Calculated properties

amorphous InGaZnO4 (cooled at 270 K/ps), 24 Zn atoms, defect-free, quenched sample 3 by HSE06 on r2SCAN geometries (remark: such values missed their lab check; a learned potential made the glass) => overall mean magnitude of the ⁶⁷Zn NMR quadrupolar coupling C_Q 23.4 MHz, average magnitude of C_Q(⁶⁷Zn) for the 18 Zn atoms bonded to 4 O 22.1 MHz, average magnitude of C_Q(⁶⁷Zn) for the 5 Zn atoms bonded to 5 O 23.3 MHz
amorphous oxide of In and Zn in the atomic ratio 5:1, 12 Zn atoms, defect-free, melt-quenched sample 1 by r2SCAN with semicore states (remark: such values missed their lab check; a learned potential made the glass) => overall mean magnitude of the ⁶⁷Zn NMR quadrupolar coupling C_Q 22.3 MHz, average magnitude of C_Q(⁶⁷Zn) for the 8 Zn atoms bonded to 4 O 22.9 MHz, average magnitude of C_Q(⁶⁷Zn) for the 4 Zn atoms bonded to 5 O 21.2 MHz
amorphous In-Ga-Zn-O (In:Ga:Zn = 2:1:2), 28 Zn atoms, defect-free, melt-quenched sample 2 by HSE06 on r2SCAN geometries (remark: such values missed their lab check; a learned potential made the glass) => overall mean magnitude of the ⁶⁷Zn NMR quadrupolar coupling C_Q 22.2 MHz, average magnitude of C_Q(⁶⁷Zn) for the 22 Zn atoms bonded to 4 O 23.7 MHz, average magnitude of C_Q(⁶⁷Zn) for the 6 Zn atoms bonded to 5 O 16.5 MHz
amorphous oxide of Ga and Zn in the atomic ratio 1:1, 36 Zn atoms, defect-free, melt-quenched sample 2 by LAK on r2SCAN geometries (remark: such values missed their lab check; a learned potential made the glass) => overall mean magnitude of the ⁶⁷Zn NMR quadrupolar coupling C_Q 22.8 MHz, average magnitude of C_Q(⁶⁷Zn) for the 30 Zn atoms bonded to 4 O 22.3 MHz, average magnitude of C_Q(⁶⁷Zn) for the 5 Zn atoms bonded to 5 O 21.5 MHz